DFT results

Calculations on Al₃CuHfIr₂Zr₂ in Amm2 with DFT (r2SCAN) yield a DOS at EF with SOC of 0.24 per eV per atom and an atomization energy per atom with SOC of 5.78 eV per atom. With DFT (r2SCAN), we obtain for ZrTaCo2 in Amm2 a DOS at EF with SOC of 0.73 per eV per atom and an atomization energy per atom with SOC of 5.76 eV per atom.